| Formula | System | Functional | Remark | Ba 3d XPS chemical shift vs. Ba on the Hf site (q = -2) [eV] | Initial-state contribution to the Ba 3d core-level shift relative to substitutional Ba on the Hf site in charge state -2 [eV] | Final-state relaxation contribution to the Ba 3d BE shift (reference: Ba on the Hf sublattice at charge -2) [eV] |
|---|---|---|---|---|---|---|
| monoclinic hafnium(IV) oxide | nearest-neighbor Ba(Hf)–V(O) pair, charge -2, on the O site with 3 Hf at 2.04 to 2.14 Å, atom: Ba with 8 O at 2.39 to 3.37 Å, part of the defect | r2SCAN ΔSCF | such values missed their lab check, which had only other elements | 0.04 | 0.38 | -0.34 |